double perovskite NaBa2ReO6; r2SCAN; density: 6.74 g/cm3; energy above the convex hull of competing phases: -99 meV per atom; atomisation energy per atom: 5.52 eV/atom
Li4Ca2MgSi2N6 (C2/m); HSE06; computed Eg^dir: 4.63 eV
SrCaSi (Pnma); r2SCAN; κ_lat along the a axis at room temperature from the phonon Boltzmann equation in r2SCAN: 2.35 W/mK; lattice thermal conductivity along the b axis at room temperature (BTE, r2SCAN): 2.58 W/mK; κL along c at room temperature (r2SCAN-BTE): 2.52 W/mK; phonon mean free path at 50% cumulative lattice thermal conductivity at room temperature (BTE, r2SCAN): 33.1 nm; direction-averaged phonon thermal conductivity of the isotopically pure crystal at room temperature from the Boltzmann transport equation with r2SCAN: 2.50 W/mK; r2SCAN BTE 4ph share of heat-carrying phonon scattering at room temperature: 8.0 %
BaAu2 (P6/mmm), element: Ba; PBEsol, harmonic; single-axis r.m.s. vibration amplitude of barium at 298 K calculated with the PBEsol functional: 0.115 angstrom